First-principles data

Calculations on Br2 on unpassivated, bare Mo(110) (coverage 0.89 per nm², reacted: split into 2 × Br (on Mo), 1 Br-Br bond opened) with r2SCAN+rVV10 yield a shortest bond length between an Br atom of the adsorbate and an Mo atom of the surface of 2.63 angstrom.